Within r²SCAN+rVV10, the (201) surface of InSb3O6 (space group Ia-3) (remark: perhaps lowered by a distortion) is found to have a surface energy of 0.14 J/m2. Within r²SCAN, the (302) surface plane of trifluorosulfonium tetrafluoroborate ((SF3)(BF4)) (space group Pnma) is found to have a surface energy of 0.07 J/m2.